Calculated properties

Compound  Space group  System  Theory  Remark  Result
Bi3SbTe6  -  Pb(Bi) (site 1 of 3) in a sheet, 1 in 6  GGA-PBE  doubtful: the moment doesn't fit the electron count, so bands are partly filled on this k-mesh  calculated largest energy gap near the Fermi level 0.753 eV; calculated ε(lowest unoccupied) − ε(highest occupied) 0.000 eV
Fe2Co  Fmmm  -  GGA-PBEsol  -  Fermi-surface average of vF 3.537 10⁵ m/s; DOS spin polarization near EF -30.66 %; largest local magnetic moment (spin contribution) 2.433 μ_B
2H-ScCuO2  P63/mmc  -  r²SCAN  -  E_f -2.60 eV/atom
SnSi3Ge4  Pmm2  neutral Si vacancy (site 2 of 2), 32-atom cell  r²SCAN+rVV10  -  calculated ε(lowest unoccupied) − ε(highest occupied) 0.000 eV